* Aurivillius-phase SrBi2Ta2O9 (Cmc21), interstitial Co, in the growth that favours it most, with chemical potentials relative to the elements of -0.24 eV for Co: r2SCAN with HSE06 band edges (remark: a lower state may be missing; an unsure finite-size correction; not checked against measurements) formation energy with Fermi level at valence band top (charge +5) -7.49 eV
* zircon-type ZrSiO4, carbon at the oxygen position, growth conditions chosen to minimise the dopant's formation energy, chemical potentials of 0 eV (C) and -4.36 eV (O) referenced to the elements: r2SCAN with HSE06 band edges (remark: not checked against measurements) formation energy with Fermi level at valence band top (charge +3) -3.24 eV, formation energy with Fermi level at valence band top (charge +1) 1.78 eV, formation energy with Fermi level at valence band top (charge 0) 4.54 eV, formation energy with Fermi level at valence band top (charge -1) 8.00 eV, formation energy with Fermi level at valence band top (charge -2) 12.39 eV, formation energy with Fermi level in mid gap 4.54 eV
* trigonal yttrium oxyfluoride, strontium at the yttrium position, growth conditions chosen to minimise the dopant's formation energy, chemical potentials of -5.69 eV (Sr) and -8.04 eV (Y) referenced to the elements: r2SCAN with HSE06 band edges + a polaron self-interaction correction (remark: not checked against measurements) formation energy with Fermi level at valence band top (charge 0) 1.95 eV
* ordered In0.25Al0.75P (P-43m), gold at the aluminum position, chemically ordered alloy, growth conditions giving the lowest formation energy, Δμ(Au) = -0.06 eV, Δμ(Al) = -1.24 eV with respect to elemental Au and Al: r2SCAN with HSE06 band edges (remark: not checked against measurements) formation energy with Fermi level at valence band top (charge +2) 1.38 eV, formation energy with Fermi level at valence band top (charge +1) 1.46 eV, formation energy with Fermi level at valence band top (charge 0) 1.89 eV, formation energy with Fermi level at valence band top (charge -1) 2.92 eV, formation energy with Fermi level at valence band top (charge -2) 4.45 eV, formation energy with Fermi level in mid gap 1.71 eV
* ordered Mg0.25Zn0.75Se (P-43m), aluminum at the zinc position, chemically ordered alloy, growth conditions giving the lowest formation energy, Δμ(Al) = -0.07 eV, Δμ(Zn) = 0 eV with respect to elemental Al and Zn: r2SCAN with HSE06 band edges + a hydrogenic model with r2SCAN's band mass (remark: not checked against measurements) formation energy with Fermi level at valence band top (charge 0) 0.88 eV
* luzonite Ga3AlAs4 (P-43m), interstitial Si, an ordered alloy, in the growth that favours it most, with chemical potentials relative to the elements of 0 eV for Si: r2SCAN with HSE06 band edges (remark: a lower state may be missing; the guest may have taken a host atom's site; an unsure finite-size correction; not checked against measurements) formation energy with Fermi level at valence band top (charge +4) 2.30 eV
* B-niobium pentoxide, iron interstitial defect, μi = μi(pure element) for every species: DFT-HSE06 (remark: a lower state may be missing; an unsure finite-size correction; a hybrid suits this metal reservoir poorly; not checked against measurements) formation energy with Fermi level at valence band top (charge +6) -11.55 eV
* MgZnO2 (Pmc21), Ir on Zn's site, an ordered alloy, with the pure elements as reservoirs: DFT-HSE06 (remark: a hybrid suits this metal reservoir poorly; not checked against measurements) formation energy with Fermi level at valence band top (charge -1) 9.33 eV
* As2Se3 (C2/m), Ba on As's site, on the 4i site with 6 Se neighbours at a mean 2.68 Å, in the growth that favours it most, with chemical potentials relative to the elements of -5.18 eV for Ba and -0.31 eV for As: r2SCAN+rVV10 with HSE06 band edges (remark: not converged with the cell's size; not checked against measurements) formation energy with Fermi level at valence band top (charge +1) 1.82 eV, formation energy with Fermi level at valence band top (charge -1) 2.25 eV, formation energy with Fermi level in mid gap 1.72 eV
* orthorhombic yttrium fluoride, phosphorus interstitial defect, growth conditions chosen to minimise the dopant's formation energy, P chemical potential 0 eV referenced to the element: r2SCAN with HSE06 band edges (remark: a lower state may be missing; not checked against measurements) formation energy with Fermi level at valence band top (charge +2) -3.26 eV, formation energy with Fermi level at valence band top (charge +1) 1.14 eV, formation energy with Fermi level at valence band top (charge 0) 6.60 eV, formation energy with Fermi level at valence band top (charge -1) 12.76 eV, formation energy with Fermi level at valence band top (charge -2) 20.30 eV, formation energy with Fermi level at valence band top (charge -3) 27.62 eV
* ordered GeSe0.75S0.25 (P-1), gallium at the germanium position, ordered alloy, 2i site with mixed 1 S / 2 Se coordination, mean neighbour distance 2.53 Å, growth regime giving the lowest formation energy, Ga and Ge chemical potentials of -1.14 and 0 eV referenced to the elemental phases: r2SCAN+rVV10 with HSE06 band edges (remark: not checked against measurements) formation energy with Fermi level at valence band top (charge +1) 0.88 eV, formation energy with Fermi level at valence band top (charge 0) 1.17 eV, formation energy with Fermi level at valence band top (charge -1) 1.65 eV, formation energy with Fermi level in mid gap 0.92 eV
* t-hafnium oxide, nickel at the hafnium position, growth conditions chosen to minimise the dopant's formation energy, chemical potentials of -1.31 eV (Ni) and -9.07 eV (Hf) referenced to the elements: r2SCAN with HSE06 band edges (remark: not checked against measurements) formation energy with Fermi level at valence band top (charge -1) 4.27 eV, formation energy with Fermi level at valence band top (charge -2) 6.37 eV, formation energy with Fermi level at valence band top (charge -3) 10.95 eV, formation energy with Fermi level at valence band top (charge -4) 15.95 eV, formation energy with Fermi level in mid gap 0.00 eV
* ordered Hf0.5Zr0.5O2 (Cmmm), cerium at the hafnium position, growth conditions chosen to minimise the dopant's formation energy, chemical potentials of -8.97 eV (Ce) and -9.21 eV (Hf) referenced to the elements: r2SCAN with HSE06 band edges (remark: the host itself is unstable; the chemical potentials are unsure; not checked against measurements) formation energy with Fermi level at valence band top (charge 0) 0.74 eV, formation energy with Fermi level at valence band top (charge -1) 4.29 eV, formation energy with Fermi level at valence band top (charge -2) 10.07 eV, formation energy with Fermi level in mid gap 0.74 eV
* ordered Mg0.75Cd0.25Te (P-43m), tantalum at the cadmium position, chemically ordered alloy, growth conditions giving the lowest formation energy, Δμ(Ta) = -0.09 eV, Δμ(Cd) = -0.4 eV with respect to elemental Ta and Cd: r2SCAN+rVV10 with HSE06 band edges (remark: an unsure finite-size correction; not checked against measurements) formation energy with Fermi level at valence band top (charge +3) 0.19 eV
* MgZnSe2 (P-4m2), Nb on Zn's site, an ordered alloy, in the growth that favours it most, with chemical potentials relative to the elements of -0.41 eV for Nb and -0.16 eV for Zn: r2SCAN+rVV10 with HSE06 band edges (remark: an unsure finite-size correction; not checked against measurements) formation energy with Fermi level at valence band top (charge +3) -0.75 eV
* bixbyite scandium oxide, sodium at the scandium position, Wyckoff site 8a, coordination number 6 with O ligands, mean distance 2.12 Å, optimal growth conditions for this dopant, elemental-referenced chemical potentials -2.26 eV (Na) and -8.01 eV (Sc): r2SCAN with HSE06 band edges (remark: not checked against measurements) formation energy with Fermi level at valence band top (charge +2) 2.97 eV, formation energy with Fermi level at valence band top (charge +1) 3.56 eV, formation energy with Fermi level at valence band top (charge 0) 4.00 eV, formation energy with Fermi level at valence band top (charge -2) 6.01 eV, formation energy with Fermi level in mid gap 0.32 eV
* ordered Ga0.25Al0.75P (P-43m), palladium at the aluminum position, chemically ordered alloy, growth conditions giving the lowest formation energy, Δμ(Pd) = -0.74 eV, Δμ(Al) = -1.12 eV with respect to elemental Pd and Al: r2SCAN with HSE06 band edges (remark: the defect may not keep this charge in a larger cell; not checked against measurements) formation energy with Fermi level at valence band top (charge +3) 2.33 eV
* ordered GeSe0.25S0.75 (P-1), carbon at the germanium position, ordered alloy, 2i site with mixed 2 S / 1 Se coordination, mean neighbour distance 2.47 Å, growth regime giving the lowest formation energy, C and Ge chemical potentials of 0 and 0 eV referenced to the elemental phases: r2SCAN+rVV10 with HSE06 band edges (remark: not checked against measurements) formation energy with Fermi level at valence band top (charge +2) 2.96 eV, formation energy with Fermi level at valence band top (charge +1) 3.22 eV, formation energy with Fermi level at valence band top (charge 0) 3.95 eV, formation energy with Fermi level at valence band top (charge -1) 4.89 eV, formation energy with Fermi level at valence band top (charge -2) 6.14 eV, formation energy with Fermi level in mid gap 3.95 eV
* zinc-blende aluminum phosphide (F-43m), strontium at the aluminum position, growth conditions chosen to minimise the dopant's formation energy, chemical potentials of -2.39 eV (Sr) and -1.25 eV (Al) referenced to the elements: r2SCAN with HSE06 band edges (remark: not converged with the cell's size; not checked against measurements) formation energy with Fermi level at valence band top (charge +1) 2.85 eV, formation energy with Fermi level at valence band top (charge 0) 3.23 eV, formation energy with Fermi level at valence band top (charge -1) 4.30 eV, formation energy with Fermi level in mid gap 3.16 eV
* normal spinel magnesium aluminate, palladium at the magnesium position, growth conditions chosen to minimise the dopant's formation energy, chemical potentials of -0.09 eV (Pd) and -5.14 eV (Mg) referenced to the elements: r2SCAN with HSE06 band edges (remark: the defect may not keep this charge in a larger cell; an unsure finite-size correction; not checked against measurements) formation energy with Fermi level at valence band top (charge +4) -0.47 eV
* ordered Ga0.875Al0.125As (F-43m), copper at the aluminum position, chemically ordered alloy, growth conditions giving the lowest formation energy, Δμ(Cu) = 0 eV, Δμ(Al) = -1.24 eV with respect to elemental Cu and Al: r2SCAN with HSE06 band edges (remark: not checked against measurements) formation energy with Fermi level at valence band top (charge 0) 1.51 eV, formation energy with Fermi level at valence band top (charge -1) 1.65 eV, formation energy with Fermi level at valence band top (charge -2) 2.25 eV, formation energy with Fermi level in mid gap 0.77 eV
* zinc-blende CdTe (F-43m), In on Cd's site, in the growth that favours it most, with chemical potentials relative to the elements of 0 eV for In and -0.16 eV for Cd: r2SCAN+rVV10 with HSE06 band edges + a hydrogenic model with r2SCAN's band mass (remark: not checked against measurements) formation energy with Fermi level at valence band top (charge 0) 0.73 eV
* hexagonal germanium dioxide, niobium at the germanium position, growth conditions chosen to minimise the dopant's formation energy, chemical potentials of -3.51 eV (Nb) and 0 eV (Ge) referenced to the elements: r2SCAN with HSE06 band edges (remark: not checked against measurements) formation energy with Fermi level at valence band top (charge +1) -3.09 eV, formation energy with Fermi level at valence band top (charge -1) 6.59 eV, formation energy with Fermi level in mid gap -0.35 eV
* rhombohedral aluminum fluoride, calcium at the aluminum position, growth conditions chosen to minimise the dopant's formation energy, chemical potentials of -10.54 eV (Ca) and -12.23 eV (Al) referenced to the elements: r2SCAN with HSE06 band edges + a polaron self-interaction correction (remark: not converged with the cell's size; not checked against measurements) formation energy with Fermi level at valence band top (charge 0) 2.50 eV